First-principles data

We ran TPSSh on ZnHg3Se2STe in Cm (remark: doubtful: it includes the strain energy of another functional's geometry) and found that its ΔE_mix vs. R3m Hg3ZnS3Te and R3m Hg3ZnSe3Te is 1.834 meV per atom.